NiAl₄ in C2/m, neutral Ni vacancy, 30-site supercell, μ_Ni at the Ni-rich limit
functional: DFT (PBEsol)
E_f: 1.78 eV

MoAl12 in Im-3, neutral H interstitial, 26-atom cell, Mo-rich
functional: DFT (LDA)
remark: doubtful: it includes the strain energy of another functional's geometry
E_f: 0.16 eV

ordered AlP₀.₇₅As₀.₂₅ in P4̄m2, neutral As vacancy, biaxially strained by +1.5% in the (001) plane, supercell of 32 atoms, pure-element chemical potentials
functional: PET-OMat-S (machine-learned potential)
E_f: 3.67 eV

B2 MnPd in Pm3̄m, neutral Mn vacancy, 32-site supercell, μ_Mn at the Mn-rich limit
functional: DFT (PBEsol)
E_f: 0.89 eV

SrIr2 in Fd-3m, neutral N interstitial, 24-atom cell, Sr-rich
functional: LAK
remark: doubtful: it includes the strain energy of another functional's geometry
E_f: 0.42 eV

TiIrO₄ in Cmmm, neutral O vacancy (next to 1 Ir and 2 Ti), 24-atom cell, chemical potentials of the pure elements
functional: SevenNet-0 (machine-learned potential)
E_f: 3.08 eV

Mg3Zn2O5 in R-3m, neutral Mg vacancy (site 2 of 2), 40-atom cell, from the pure elements
functional: DFT (r2SCAN)
remark: doubtful: it includes the strain energy of another functional's geometry
E_f: 8.33 eV

ordered Ge₀.₂Si₀.₈ in R3m, neutral Si self-interstitial, 40-site supercell, μ_Si at the Si-rich limit
functional: PET-OMat-S (machine-learned potential)
E_f: 3.53 eV

LaIrSi₃ in I4mm, neutral O at an interstitial site, 25-atom cell, chemical potentials of the pure elements
functional: DFT (PBE)
remark: doubtful: it includes the strain energy of another functional's geometry
E_f: -2.37 eV

YSc₄N₅ in Immm, neutral N vacancy (site 1 of 3), 30-atom cell, chemical potentials of the pure elements
functional: DFT (LDA)
remark: doubtful: it includes the strain energy of another functional's geometry
E_f: 3.67 eV

TaNbSSe₃ in P3m1, neutral Se vacancy (site 1 of 6), 36-atom cell, chemical potentials of the pure elements
functional: DFT (PBE)
remark: doubtful: it includes the strain energy of another functional's geometry
E_f: 2.02 eV

K₄ZnAs₂ in R3̄m, neutral As antisite on the Zn site, 28-atom cell, chemical potentials of the pure elements
functional: PET-OMat-S+D3(BJ) (machine-learned potential)
E_f: 0.62 eV